Computed values

| Formula | System | Method | Remark | Binding energy to a neighbouring Ti vacancy (positive if they attract) [eV] | Barrier to hop into a neighbouring Ti vacancy [eV] |
|---|---|---|---|---|---|
| Al_Ti substitutional defect in amorphous Ru50Ti50 | site average | DFT (r2SCAN) | not checked against measurements; a learned potential made the glass; only 1 site gave a value; sites were chosen for an easy hop of the host's atom | 0.07 | 1.23 |